First-principles data

Formula; Space group; Case; Functional; Remark; Result
MgZn2V2O8; C2/m; -; PBEsol; -; bulk modulus 127 GPa
MgSc2In; Cmcm; -; PBEsol; -; density of states within about 0.4 eV of the Fermi level 0.801 states/eV per atom
Sn3Ge2Se10; #164; Vac_Se (q = 0) defect (site 1 of 5), 45-atom supercell, referenced to the pure elements; HSE06; doubtful: it includes the strain energy of another functional's geometry; formation energy 1.89 eV
Sn2TiO4; #135; Pd_Sn defect, 1-in-8 replacement; MS1; -; "net spin moment of the cell 0.000 μB; largest spin moment on one atom 0.000 μB"